When the (100) face of AuAgIn (I4mm) (10.7 Å thick layer) is calculated with DFT (r2SCAN), the DOS within ~0.2 eV of EF is 0.295 states/eV per atom.
We ran r2SCAN+rVV10 on a neutral vacant Fe site (Va_{Fe}) in Ba3CaFe2O9 (P-3m1) (30-atom cell, chemical potentials of the pure elements) and found that its formation energy is 10.64 eV.
When a (100) film of MoB (about 8 Å thick, with W for the outermost Mo) is calculated with DFT (r2SCAN), the DOS within ~0.2 eV of EF is 0.525 states/eV per atom.
When substitutional Zn on the Al site (Zn_{Al}) in Y2CoAl (P4/mmm) (site fraction 1/8) is calculated with DFT (r2SCAN), the substitutional energy is 0.23 eV.
When the neutral Cu interstitial (Cu_{i}) in hexagonal LaPO4 (36-atom cell, chemical potentials of the pure elements) is calculated with DFT (PBEsol), the formation energy is 3.54 eV.
When the (11-20) face of CaAuSb (P6_3mc) (7.0 Å thick layer) is calculated with rVV10, the ionization potential (IP) is 4.20 eV.
When the (110) face of thortveitite-type Ca2As2O7 (11.1 Å thick layer) is calculated with PBEsol+D3(BJ) (remark: doubtful: the cells may differ in a second way, such as a distortion that only some of them made, so their differences needn't come from the stated change), the electron affinity χ is 2.67 eV.
When a neutral Be-on-Ta antisite (Be_{Ta}) in Be17Ta2 (R-3m) (38-atom supercell, Ta-rich conditions) is calculated with DFT (r2SCAN), the formation energy is 2.82 eV.
When the (001) face of EuPtGe (P2_13) (9.7 Å thick layer) is calculated with DFT (r2SCAN), the total magnetic moment per atom is 2.34 μ_B/atom.
When substitutional Pb on the Mo site (Pb_{Mo}) in Cr3Si-type Mo3Si (site fraction 1/24) is calculated with DFT (PBEsol) (remark: doubtful: the average over energy may be far from the value at the Fermi level itself, and can even change the other way), the DOS within ~0.4 eV of EF is 0.537 states/eV per atom.
When Sn2Bi10Se9O12 (P1) (pair in the close arrangement) is calculated with hybrid DFT (HSE06), the calculated largest Eg near the Fermi energy is 1.841 eV and the calculated HOMO-LUMO gap is 1.841 eV.
When the (010) surface of TiNb2Mo3 (Amm2) (4.6 Å film) is calculated with DFT (r2SCAN), the ⟨dNN⟩ is 2.574 angstrom, the distance between the top and bottom atomic planes of the slab is 2.507 angstrom and the minimum distance between any two atoms is 2.499 angstrom.